First-principles data

orthorhombic Lu2Te3 (Fddd, orthorhombic), (001) facet, 12.6 Å film by SOGGA => electron affinity 3.88 eV
tetragonal AlIn2Te4 (I-42m, tetragonal) by AM05 (remark: doubtful: it relaxed to a cell whose proportions differ from the given one's by over 8%) => density of states within about 0.4 eV of the Fermi level 0.347 states/eV per atom
tetragonal MgCaSb (I4/mmm, tetragonal) by DFT-PBEsol => lowest optical phonon at the zone centre (negative if imaginary) 72.46 cm⁻¹
trigonal CrLi2O2F (P-3m1, trigonal), neutral V_F, 24-atom cell by WC (remark: not the ground state) => net spin moment of the cell 11 μB, largest spin moment on one atom 2.368 μB
orthorhombic ZnLaMg4 (Pmma, orthorhombic), neutral Mg_Zn, 24-atom cell by DFT-HSE06 => density of states within about 0.4 eV of the Fermi level 0.446 states/eV per atom
rhombohedral SnIn2MgO6 (R3, rhombohedral) by DFT-r2SCAN => bulk modulus 164 GPa
orthorhombic CoFe4 (Fmmm, orthorhombic), (001) facet, 9.9 Å film by HSEsol => magnetic moment 2.70 μB per atom
tetragonal Al4CuNi2Co (P4mm, tetragonal), neutral Ni_Al (next to 6 Al, 4 Cu and 4 Ni), 32-atom cell by DFT-r2SCAN => mean outward shift of the defect site's first shell of neighbours -0.012 Å, largest shift of a host atom 0.087 Å
tetragonal VOF (P41212, tetragonal), (001) facet, 9.1 Å film by DFT-r2SCAN => surface energy 1.49 J/m²
CaMgIn (Pnma), (001) surface, 4.4 Å film by DFT-PBEsol => surface energy 0.79 J/m²
cubic GaIr7 (Fm-3m, cubic), Hg_Ga, 1 in 4 by optB88-vdW (remark: doubtful) => density of states within about 0.4 eV of the Fermi level 0.826 states/eV per atom
tetragonal PdRuTi4 (P4/mmm, tetragonal), (101) facet, 8.7 Å film by WC => density of states within about 0.2 eV of the Fermi level 0.963 states/eV per atom
cubic MgO2 (Pa-3, cubic), Ni_Mg, 1 in 16 by DFT-PBEsol => net spin moment of the cell 2 μB, largest spin moment on one atom 1.506 μB
Cs3PtO4 (I4/mmm), Se substituting for O, 1 in 16 by DFT-HSE06 (remark: doubtful: the cells may differ in a second way, such as a distortion that only some of them made, so their differences needn't come from the stated change) => substitution energy 0.82 eV
cubic Fe3MgO4 (Pm-3m, cubic) by DFT-PBEsol => volume 9.6 Å³ per atom
monoclinic ordered LaPdAl1.5Ga0.5Ge (C2, monoclinic) by DFT-r2SCAN => volume 19.7 Å³ per atom